tetragonal strontium titanium oxide, Mo_Ti center, 1 out of 8 by GGA-PBEsol (remark: doubtful) -> ΔE_sub 3.81 eV
Ca3Hg2As2P2 [Cm, #8] by vdW-DF3-opt1 (remark: doubtful: it includes the strain energy of another functional's geometry) -> mixing energy relative to Ca3Hg2As4 and Ca3Hg2P4 in the C2/m structure 9.108 meV per atom